Simulation summary

compound  space group  case  functional  result
ScCoZn  P31m  neutral antisite cobalt on the zinc sublattice (Co_Zn), calculated in a cell of 27 atoms  HSE06  mean density of states in a window of roughly ±0.4 eV centred on EF 0.441 states/eV per atom; spin polarization near EF 2.32 %; net spin magnetic moment per cell 10.29 Bohr magnetons; maximum atom-resolved spin moment 1.879 Bohr magnetons
Zn4Ga6Al5In  C2/m  -  HSE06  mean density of states in a window of roughly ±0.4 eV centred on EF 0.312 states/eV per atom
spinel copper cobaltite  -  -  r2SCAN+rVV10  mean density of states in a window of roughly ±0.4 eV centred on EF 0.550 states/eV per atom; spin polarization near EF -61.32 %; maximum atom-resolved spin moment 0.441 Bohr magnetons
La5In3  C2/c  -  HSE12s  mean density of states in a window of roughly ±0.4 eV centred on EF 0.862 states/eV per atom